r²SCAN+rVV10 run on polar orthorhombic (Pca21) HfO2, polar-phase (111) in-plane lattice, ε∥ = +1%, this phase in its lowest-energy epitaxial orientation finished: volume per cation = 33.49 Å^3, average in-plane stress (positive = tensile, negative = compressive) = 3.9 GPa
PBE0-D3(BJ)//ωB97X-D3(BJ) run on gaseous Zr(MeCp), name: (methylcyclopentadienyl)zirconium (remark: the doublet is spin-contaminated, so the true gap may differ much; a ground state's spin is unsure) finished: electronic energy difference E(doublet) − E(quartet) = 0.24 eV
PBEsol + Boltzmann transport run on CrB-type YSi (Cmcm) (remark: the same calculation in r2SCAN missed its lab check) finished: phonon-limited electron mean free path at 295 K along the a axis, calculated as ρλ divided by the phonon-limited resistivity = 8.20 nm, electron mean free path in the b direction at 295 K, as the ρλ product over the electron-phonon resistivity = 8.91 nm, electron mean free path λ along c at 295 K, from the ρλ product and the phonon-limited resistivity = 7.09 nm, electron mean free path along [100], weighted by contribution to the current, at 295 K = 8.34 nm, λe along b (current-weighted, T = 295 K) = 9.24 nm, current-weighted electron mean free path along the c axis at 295 K = 7.82 nm
r²SCAN+rVV10 run on a shorted capacitor of polar (Pca21) Hf0.5Zr0.5O2 (001) between Mo(110) electrodes, 8 cation planes thick, ordered alloy, bcc Mo strained to fit the film, abrupt single-domain model, polarization counted from cubic fluorite, with W in place of all the outermost cations and 1 O added for each outermost cation at its top interface, polarized away from the top interface, at the interface that the polarization points toward (remark: not checked against measurements; the film became distorted at an interface; the film reconstructed here) finished: areal density of Zr(film)–Mo(electrode) contacts = 13.9 per nm², shortest Zr(film)–Mo(electrode) distance = 2.82 angstrom, average Zr(film)–Mo(electrode) bond length = 3.21 angstrom
r2SCAN run on cubic C (Fd-3m, #227), under negative hydrostatic pressure finished: effective elastic constant of the slowest sound wave at a mean linear strain of 14% = 126.9 GPa
r²SCAN+rVV10 run on Y-doped tetragonal HfO2 (P42/nmc, 6.25% cation substitution, 1.56% of O sites vacant for charge compensation) with dopants sequentially filling adjacent cation planes perpendicular to the b axis of the polar phase, fully relaxed Hf30Y2O63 supercell (remark: the tetragonal cell is distorted, and is tetragonal only on average) finished: effective number of nearest neighbors of Y = 7.8, mean bond length of yttrium atoms = 2.303 angstrom, effective number of nearest neighbors of Hf = 6.6, mean bond length of hafnium atoms = 2.133 angstrom, effective number of nearest neighbors of O = 3.4, mean bond length of oxygen atoms = 2.142 angstrom
transition-state theory on rev-vdW-DF2//r²SCAN+rVV10 run on (2×1) phase of Cl-capped Si(001), reaction GeCl2(g) + Cl* → GeCl3* (insertion in a surface bond) at a surface Ge atom next to Si, 2.36 nm² surface cell (remark: not checked against measurements) finished: log10 reaction rate (s⁻¹ per free site, from the gas, 1 Torr, 400 °C) = -1.8, log10 reaction rate (s⁻¹ per free site, from the gas, 1 Torr, 600 °C) = -1.1, log10 reaction rate (s⁻¹ per free site, from the gas, 1 Torr, 800 °C) = -0.6, log10 reaction rate (s⁻¹ per free site, from the gas, 1 Torr, 1000 °C) = -0.2, lg(k/s⁻¹) for passage over the barrier from the adsorbed state at 400 °C = 6.9, lg(k/s⁻¹) for passage over the barrier from the adsorbed state at 600 °C = 7.9
DD-RSH-CAM run on cubic CaF2, Mg_i (remark: this charge state isn't settled) finished: shortest Mg–F separation, defect charge -2 = 2.01 angstrom
r²SCAN+rVV10 run on one Ag atom on suspended single-layer 1H-MoSe2 with a vacancy cluster of one Mo plus three nearest-neighbour Se atoms, cut from the top face (remark: not checked against measurements; leaving the opening costs more) finished: Ea for penetration of the sheet from above, from the landing site = 0.20 eV, ΔE‡ for upward passage through the sheet, relative to the landing site on the lower face = 0.11 eV, cross-layer diffusion barrier from the global-minimum site = 0.27 eV
r²SCAN+rVV10 run on bare C54-phase TiSi2(001), surface Ti atom (bonded to 8 Si, and to S of the adsorbate; level with the adsorbate-free surface's top heavy atom) beside intact adsorbed EtSH, θ = 0.64 nm⁻² (remark: the thin slab distorts; the surface is metastable, as it has a lower form) finished: shortest Ti–Si bond = 2.56 angstrom, longest Ti–Si bond = 2.88 angstrom, Ti–S bond length to the adsorbate = 2.56 angstrom
dielectric-dependent range-separated hybrid r²SCAN run on interstitial Te inside the layer of free-standing monolayer GaTe (remark: the same atoms are lower as another defect; such values missed their lab check) finished: (+1/0) donor level above the valence band = 0.29 eV, donor ionization energy (+1/0) = 2.54 eV, ε(+1/0) vs. vacuum = -5.80 eV, (0/−2) transition level above the valence band = 2.57 eV, (0/−2) transition level below the conduction band = 0.26 eV, ε(0/-2) vs. vacuum = -3.52 eV
ωB97M(2)//PBE0-D3(BJ) run on gas-phase reaction Al(N(CH3)2)2I → Al(N(CH3)2)2 + I (remark: not checked against measurements) finished: molar enthalpy of reaction at 298 K = 362.4 kJ mol⁻¹
r2SCAN run on tetragonal Ni12P5 finished: a-axis lattice constant = 8.540 angstrom, c = 5.023 angstrom; vs experimental value: a = 8.65 Å (Ni12P5 LT, annealed at 850 C, multiphase sample, XRD)
PBEsol run on a (100) superlattice of rutile TiO2 and SnO2, 2 and 2 cation planes in turn, stress-free, space group Pc, the ideal rutile cell's axes, single domain at 0 K and fixed strain (remark: the same calculation in r2SCAN+rVV10 missed its lab check; the cell is polar, so this may be a frozen ferroelectric's response; undoped rutile TiO2 comes out much too soft) finished: average static dielectric constant = 30.0, static k value (out of plane) = 21.8, static k-value in the a direction = 21.8, static dielectric tensor component εbb = 32.2, static relative permittivity along the c axis = 36.1
transition-state theory on optB88-vdW//r²SCAN+rVV10 run on bare Cu(111) slab, reaction HfCp(NMe2)3 → C11H22HfN3* + H* (by C-H scission; HfCp(NMe2)3 = (cyclopentadienyl)tris(dimethylamido)hafnium) at a full inhibitor layer of acetic acid (bound by AcOH → C2H3O2* + ½ H2; 6.7 per nm²), less one molecule per cell,, 1.48 nm² supercell, gas pressure 10 Pa (remark: not checked against measurements; a product has no bond to the surface, and might desorb; an unconfirmed saddle; assumes that the H is carried off; with estimated vibrations) finished: log10 of net reaction events per site per second at 150 °C, disregarding competing reactions = -6.3, log10 of net reaction events per site per second at 250 °C, disregarding competing reactions = -5.6, log10 of net reaction events per site per second at 350 °C, disregarding competing reactions = -5.1
TASK on r²SCAN geometries run on P42/mnm SnO2 with [Hf_Sn] = 1.7×10²¹ cm⁻³ (6.25% of Sn sites), regularly spaced neutral dopants, constrained to the pristine r2SCAN cell, no SO coupling (remark: not checked against measurements) finished: impurity potential seen by electrons 1.90 eV from EC at a crystal momentum transfer of 0.82 Å⁻¹ (rms matrix element × V_cell) = 52 eV Å³